Calculated properties

| crystal | method | remark | activation barrier from the adsorbed reactant [eV] | energy of the transition state relative to the gas-phase reactant [eV] |
|---|---|---|---|---|
| the reaction SiClF3* → SiF3* + Cl* on Si-terminated PtSi(011) (axes b < a < c) | r²SCAN+rVV10//rev-vdW-DF2 | the same calculation in rev-vdW-DF2 missed its lab check | 0.55 | 0.22 |